Computed values

## hydroxylated monoclinic-HfO2(-111) carrying 2.3 terminal and 2.3 bridging OH/nm², recoil ejection of OH from the surface, kick along the outward normal to the group OH as a whole, which has 2 O-Hf bonds to the surface and whose O lies 1.22 Å below the highest atom, 1.31 nm² cell at 0 K, one trajectory after a recoil of 8.009 eV
r2SCAN molecular dynamics results
kinetic energy of the OH along the normal (at 64.92 fs): 1.03 eV